Simulation summary

amorphous SiCN:H dielectric whose H atomic fraction is 39% (represented by Si36N22C28H54), one Ar atom, at one cell's lowest site, centred 2.23 Å from the nearest atom of the undisturbed glass, closest contact Ar to H 2.72 Å, at rest
functional: r²SCAN+rVV10
remark: the glass is a bond-switching model
net Bader charge of the argon atom: -0.01 e
maximum host-atom displacement: 1.82 Å
strain energy of the glass network: 0.04 eV

amorphous carbon-doped silicon oxide (SiCOH) with a methyl/Si molar ratio of two thirds (represented by Si27C18O45H54), one Ar atom, at one cell's bottleneck, centred 1.71 Å from the nearest atom of the undisturbed glass, closest contact Ar to H 2.58 Å, at the transition state
functional: r²SCAN+rVV10
remark: the glass is a bond-switching model
net Bader charge of the argon atom: 0.00 e
maximum host-atom displacement: 1.53 Å
strain energy of the glass network: 0.17 eV